Calculated properties

r²SCAN-D4//ωB97X-D3(BJ) run on gaseous CoCp(C2Me2)⁺, quartet, cation of: (2-butyne)(cyclopentadienyl)cobalt (remark: the doublet is spin-contaminated, so the true gap may differ much) finished: doublet-state electronic energy with respect to the quartet state = 0.02 eV
PBE0-D3(BJ)//ωB97X-D3(BJ) run on gaseous Cr(CO)4(CNMe)⁺, quartet, cation of: tetracarbonyl(methyl isocyanide)chromium (remark: a ground state's spin is unsure) finished: doublet-state electronic energy with respect to the quartet state = 0.03 eV
ωB97M-V//ωB97X-D3(BJ) run on gaseous Cr(CO)4(NH3)⁺, quartet, cation of: amminetetracarbonylchromium (remark: a ground state's spin is unsure) finished: doublet-state electronic energy with respect to the quartet state = 0.19 eV
PBE0-D3(BJ)//ωB97X-D3(BJ) run on gaseous Co(acac)(C2H4)⁺, quartet, cation of: (acetylacetonato)(ethylene)cobalt finished: doublet-state electronic energy with respect to the quartet state = 0.57 eV